First-principles data

PBEsol gives SnSi3 [Fmm2, no. 42] (ε_biax = -1.5% in the (010) plane) (remark: without LO-TO splitting) a highest Γ-point phonon frequency of 488 cm⁻¹.
Tersoff (force field) gives Ge3Si [R3m] (+2.4% biaxial strain in the (11-20) plane, other dimensions held) (remark: without LO-TO splitting) a highest Γ-point phonon frequency of 407 cm⁻¹.
PBE predicts that CdRh2O4 [Fd-3m, no. 227] (remark: without LO-TO splitting) has a highest Γ-point phonon frequency of 584 cm⁻¹.
SevenNet-l3i5 (machine-learned potential) gives CsInCl4 [R-3m, no. 166] (remark: without LO-TO splitting) a highest Γ-point phonon frequency of 315 cm⁻¹.